Simulation summary

amorphous InGaZnO4 (cooled at 3 K/ps), Zn atom (bonded to 4 O; 3.70 Å from the defect) at an O vacancy holding two H (charge +2; as one H on metal and a hydroxyl; the missing O was bonded to 3 In and 1 Zn; nearest metals In at 2.1 Å, In at 2.1 Å, In at 2.6 Å, Zn at 2.7 Å and Ga at 3.2 Å) by HSE06 on r2SCAN geometries (remark: such values missed their lab check; a learned potential made the glass) -> zinc-67 quadrupolar coupling C_Q 18.7 MHz